Calculated properties

- slab model of the orthorhombic Pca21 Hf0.5Zr0.5O2 (001) surface (free-standing, 3 cation layers), c as the polar axis, Hf and Zr alternating plane by plane, 1 by 2 supercell of area 53 Å² with 1 O²⁻ shifted to its positive face from its negative face: LDA on r2SCAN+rVV10 geometries (remark: not checked against measurements; the bare film is only metastable; it may have no barrier to the lower form; only metastable) energy change from the bare film (per pair of charges put on the faces, negative if favorable) -1.927 eV
- unsupported 8-cation-layer HfO2 (112) slab cleaved from the tetragonal P42/nmc phase, indexed in a 3.6 × 3.6 × 5.2 Å basis, double-sided replacement of oxygen with NH, 1 per side per 36 Å² cell: r2SCAN on r2SCAN+rVV10 geometries (remark: not checked against measurements; the bare film is only metastable; it may have no barrier to the lower form; only metastable) energy change from the bare film (per O replaced by NH, taking up NH3 and giving off H2O, negative if favorable) 0.747 eV
- slab model of the orthorhombic Pca21 ZrO2 (011) surface (free-standing, 6 cation layers), polarization along c, 1 OH⁻ adsorbed on the positive surface and 1 H⁺ on the negative surface per 38 Å² cell: r2SCAN+rVV10 (remark: not checked against measurements; the bare film is only metastable) energy change from the bare film (per pair of charges put on the faces, taking up H2O, negative if favorable) -3.148 eV